| Formula | Space group | Theory | Remark | Highest-frequency Γ mode without LO–TO splitting [cm-1] |
|---|---|---|---|---|
| tetragonal AgCdNaS4Si | I-4 | GGA-PBEsol | without LO-TO splitting | 513 |